First-principles data

r2SCAN+U gives GaFeBi<sub>2</sub>O<sub>6</sub> [P1, No. 1] a magnetic moment of 0.00 μB per atom.